Simulation summary

Compound	Symmetry	System	Method	Calculated band gap [eV]	expt.
FeSi2	Fm-3m	+2.4% biaxial strain in the (001) plane	LDA	0.00	unstrained FeSi2 (β, Cmce): band gap 0.89 eV (direct, optical absorption)
Ca6SSe3Te2	C2/m	-	HSE06	2.49	-
Cu₂Au₂Ag	C2/c, no. 15	-	BEEF-vdW	0.00	-
Ti2Mo2Cu	I4/mmm	-	vdW-DF2	0.00	-
PtNiTe4	P2/m	-	vdW-DF-cx	0.00	-
C16 Zr₂Ni	-	-	SCAN+rVV10	0.00	band gap 0 eV (a metal, no gap)
K₂PF₅	I4mm, no. 107	-	PBEsol	4.82	-
Be2SSe	P-4m2	at 1.5 GPa	PBEsol+D3+SOC	2.21	-
Ga₅P₄Sb	Cm, no. 8	on the lattice of Ga5As4Sb	HSE06	0.96	-
PdSe₂F	C222₁, no. 20	-	HSE06	0.00	-
Na₂HPS₄	P1, no. 1	-	HSE06	3.57	-
Mg3Nb2O8	R-3m	on the lattice of Mg3V2O8	HSE06	5.93	-